{"compound": "theta-manganese mononitride", "space_group": "I4/mmm", "system": "In incorporated on the Mn sublattice, 1 in every 16 substituted", "method": "DFT-r2SCAN", "ΔE_sub [eV]": 2.6}
{"compound": "AuGeP2(110)", "space_group": "I-42d", "system": "slab thickness = 5.9 Å", "method": "DFT-HSE06", "theoretical band gap Eg [eV]": 0.0}
{"compound": "SmNi2Sb2", "space_group": "P4/nmm", "method": "DFT-PBEsol", "remark": "not the ground state", "lattice parameter a [Å]": 4.419, "c [Å]": 9.890, "ρ [g cm⁻³]": 8.793, "mean NN distance [Å]": 2.654, "shortest interatomic contact [Å]": 2.477}
{"compound": "Ga3AlP2Sb2", "space_group": "P3m1", "system": "(11-20) surface, 8.2 Å film", "method": "PET-OMAD-S (machine-learned potential)", "surface energy per unit area [J/m²]": 0.5}